Calculated properties

Task: estimate the DFT-LDA result for CsK2Nb3O9 (P3m1).
Answer: average electron effective mass 1.17 mₑ

Q: What does HISS give for AgAsO3 (C2/m)?
A: The average electron effective mass is 0.35 mₑ.

Task: estimate the PBEsol+U result for Zn2HfO4 (C2/m, No. 12).
Answer: average electron effective mass 0.34 mₑ

Q: What does r2SCAN meta-GGA give for In2SMoO8 (Cmmm, No. 65)?
A: The average electron effective mass is 0.95 mₑ.

Q: What does DFT (PBEsol) give for SrCa5O6 (C2/m, No. 12) (remark: doubtful)?
A: The average electron effective mass is 0.54 mₑ.

Q: What does r2SCAN+rVV10 give for Ag2CdHfSe2Te2 (Fmm2, No. 42) (remark: doubtful)?
A: The average electron effective mass is 0.71 mₑ.

Q: What does TM give for BaAgAuSiSe4 (C2)?
A: The average electron effective mass is 0.25 mₑ.

Task: estimate the r2SCAN meta-GGA result for Mg2Cd3HgS6 (P3m1, No. 156).
Answer: average electron effective mass 0.18 mₑ

Q: What does PBEsol+D3 give for Li5PS (P4/mmm, No. 123)?
A: The average electron effective mass is 0.49 mₑ.

Task: estimate the mBEEF result for Fr5HCl4 (I4/m).
Answer: average electron effective mass 0.66 mₑ

Q: What does DFT-LDA give for BaPb3Te4 (Cmmm) (remark: doubtful)?
A: The average electron effective mass is 0.12 mₑ.

Task: estimate the r2SCAN meta-GGA result for MgZnSe2 (Cm).
Answer: average electron effective mass 0.17 mₑ

Task: estimate the DFT (PBEsol) result for ScWN3 (Ama2, No. 40).
Answer: average electron effective mass 0.96 mₑ

Task: estimate the r2SCAN meta-GGA result for SrZnO2 (Cmcm, No. 63).
Answer: average electron effective mass 0.33 mₑ

Q: What does LMBJ give for Sr3SSe2 (P-3m1, No. 164)?
A: The average electron effective mass is 0.46 mₑ.

Task: estimate the DFT-LDA result for CsRbNa2ZrTiO6 (Amm2, No. 38).
Answer: average electron effective mass 1.28 mₑ